Simulation summary

[r2SCAN+rVV10] TlSc2I6 (C2/m): magnetic moment = 0.00 μB per atom
[r2SCAN+rVV10] Tl5UTe5 (#2): magnetic moment = 0.00 μB per atom
[DFT (r2SCAN)] Ni4Pt7 (#2): magnetic moment = 0.57 μB per atom
[DFT (r2SCAN)] FeNi4Ga (#12): magnetic moment = 0.00 μB per atom